Re₄TcC₃ in #187 by DFT-PBEsol => calculated E_gap 0.00 eV